We ran PBEsol+D3(BJ) on AlInGa2O6 in No. 8 (remark: doubtful: it includes the strain energy of another functional's geometry) and found that its alloy formation enthalpy from the C2/m parent compounds AlGaO3 and InGaO3 is 76.14 meV/atom.